Calculated properties

Within DFT-PBEsol, substitutional Al on the Ge site in CuAgSrGe2 [I-4m2, no. 119] (dopant: Al, 25%) is found to have a density of states within about 0.4 eV of the Fermi energy of 0.342 states/eV per atom.
Within DFT-r2SCAN, substitutional C on the N site (next to 1 Ga and 3 In) in GaInNAs [Cm, no. 8] (substitution level 1/8) is found to have a density of states within about 0.4 eV of the Fermi energy of 0.155 states/eV per atom.
MnWTa2(110) [Fm-3m, no. 225] (4.4 Å thick film) was studied in DFT (LDA), where its density of states within about 0.2 eV of the Fermi energy equals 1.219 states/eV per atom.
Within MS0, a neutral Cr vacancy in CeCr4Mn3O12 [Im-3] (40-atom cell) (remark: not the ground state) is found to have a density of states within about 0.4 eV of the Fermi energy of 0.275 states/eV per atom, a spin polarization near the Fermi level of 99.56 %, a total magnetization of the cell of 44 μB and a largest atomic spin magnetic moment of 3.767 μB.
ordered Hf0.5Zr0.5Ag(110) [P4mm, no. 99] (9.7 Å thick film) was studied in DFT-HSE06, where its density of states within about 0.2 eV of the Fermi energy equals 0.490 states/eV per atom.
Within TM, P substituting for N (site 2 of 2) in Hf8Al2C3N3 [P-3m1] (1 in 9) is found to have a density of states within about 0.4 eV of the Fermi energy of 0.264 states/eV per atom.
TiAg2Cs2Te4 [P2, no. 3] was studied in DFT-r2SCAN, where its electron effective mass equals 0.75 m_e.
Within DFT-r2SCAN, the (110) surface of Ca2PdIn [P4/mmm] (9.9 Å film) is found to have a mean NN distance of 3.000 angstrom, a film thickness (nucleus to nucleus) of 7.999 angstrom and a shortest interatomic contact of 2.864 angstrom.